DFT results

Calculations on portlandite (CaO2H2) with r2SCAN+rVV10, with polar phonons by Feynman's polaron yield a Fröhlich polaron mass for electrons of 0.848 m₀ and an effective mass of the large hole polaron of 10.403 m₀.